DFT results

crystal  space group  theory  result
Na2Zn(OH)4  P21/c  DFT-r2SCAN  mean Bader charge (Na) 0.88 e; mean Bader charge (Zn) 1.27 e; mean Bader charge (O) -1.32 e; mean Bader charge (H) 0.56 e
Sc4CoPd2  R-3m  DFT-r2SCAN  mean Bader charge (Sc) 1.49 e; mean Bader charge (Co) -1.31 e; mean Bader charge (Pd) -2.32 e
UScMg2O6  #146  r2SCAN+U  mean Bader charge (Mg) 1.75 e; mean Bader charge (Sc) 2.12 e; mean Bader charge (U) 2.81 e; mean Bader charge (O) -1.41 e
Al2Au10Ca  #69  DFT-r2SCAN  mean Bader charge (Ca) 1.52 e; mean Bader charge (Au) -0.57 e; mean Bader charge (Al) 2.08 e
AuAgPdMg  #216  DFT-r2SCAN  mean Bader charge (Mg) 1.62 e; mean Bader charge (Pd) -0.66 e; mean Bader charge (Ag) -0.01 e; mean Bader charge (Au) -0.95 e
TaTiC  #12  DFT-r2SCAN  mean Bader charge (Ti) 1.37 e; mean Bader charge (Ta) 0.64 e; mean Bader charge (C) -2.01 e
CoZr3Ge2  #62  DFT-r2SCAN  mean Bader charge (Zr) 1.40 e; mean Bader charge (Co) -1.08 e; mean Bader charge (Ge) -1.56 e
Pd7Hf3  #12  DFT-r2SCAN  mean Bader charge (Hf) 1.76 e; mean Bader charge (Pd) -0.76 e
Au2Sr8N  #12  r2SCAN+rVV10  mean Bader charge (Sr) 0.83 e; mean Bader charge (Au) -2.31 e; mean Bader charge (N) -2.06 e
C2H9FeNO7P2  #2  r2SCAN+U+rVV10  mean Bader charge (N) -1.23 e; mean Bader charge (H) 0.39 e; mean Bader charge (Fe) 1.55 e; mean Bader charge (C) -0.37 e; mean Bader charge (P) 3.64 e; mean Bader charge (O) -1.48 e
CrCaP2O7  #2  r2SCAN+U  mean Bader charge (Ca) 1.67 e; mean Bader charge (Cr) 1.56 e; mean Bader charge (P) 3.88 e; mean Bader charge (O) -1.57 e
Bi2Ba3O6  #139  DFT-r2SCAN  mean Bader charge (Ba) 1.56 e; mean Bader charge (Bi) 1.74 e; mean Bader charge (O) -1.36 e
Pt2Pd4Ca  #139  DFT-r2SCAN  mean Bader charge (Ca) 1.42 e; mean Bader charge (Pd) -0.19 e; mean Bader charge (Pt) -0.33 e
Sn6V6Ho  #191  DFT-r2SCAN  mean Bader charge (Ho) 1.44 e; mean Bader charge (V) 0.52 e; mean Bader charge (Sn) -0.76 e
C17H14N2O  P-1  r2SCAN+rVV10  mean Bader charge (C) 0.15 e; mean Bader charge (H) 0.10 e; mean Bader charge (O) -1.25 e; mean Bader charge (N) -1.29 e
ZnCu4Sc5  #123  DFT-r2SCAN  mean Bader charge (Sc) 1.49 e; mean Bader charge (Cu) -1.51 e; mean Bader charge (Zn) -1.38 e
Al5S8  F-43m  DFT-r2SCAN  mean Bader charge (Al) 2.37 e; mean Bader charge (S) -1.48 e
Ga3Au4Sr2Ge  #115  DFT-r2SCAN  mean Bader charge (Sr) 1.45 e; mean Bader charge (Au) -1.01 e; mean Bader charge (Ga) 0.36 e; mean Bader charge (Ge) 0.06 e
Ni13Dy3B2  #191  DFT-r2SCAN  mean Bader charge (Dy) 1.60 e; mean Bader charge (Ni) -0.32 e; mean Bader charge (B) -0.33 e
IrTaSi  #62  DFT-r2SCAN  mean Bader charge (Ta) 1.40 e; mean Bader charge (Ir) -1.84 e; mean Bader charge (Si) 0.45 e
La12Fe6In  Im-3  DFT-r2SCAN  mean Bader charge (La) 0.80 e; mean Bader charge (Fe) -1.22 e; mean Bader charge (In) -1.86 e
CsEr6CI12  R-3  r2SCAN+rVV10  mean Bader charge (Cs) 0.85 e; mean Bader charge (Er) 1.66 e; mean Bader charge (C) -2.50 e; mean Bader charge (I) -0.69 e
Zr2TiAgN  P4/mmm  DFT-r2SCAN  mean Bader charge (Zr) 1.44 e; mean Bader charge (Ti) 1.10 e; mean Bader charge (Ag) -1.88 e; mean Bader charge (N) -2.10 e
PdSnTe3  P21/m  r2SCAN+rVV10  mean Bader charge (Pd) -0.13 e; mean Bader charge (Sn) 0.66 e; mean Bader charge (Te) -0.18 e